Computed values

## dolomite CaMgC2O6 (R-3)
GGA-PBE results
CBM effective mass: 2.12 m_0

## 2H-SnS2 (P-3m1), -3% biaxial strain in the (0001) plane
PBE+D3(BJ) results
CBM effective mass: 0.38 m_0

## rock-salt silver bromide
GGA-PBE results
CBM effective mass: 0.20 m_0
observed: electron mass = 0.289 m_e (polaron mass, cyclotron resonance)

## calcite-type gallium borate (No. 167)
r²SCAN results
CBM effective mass: 0.56 m_0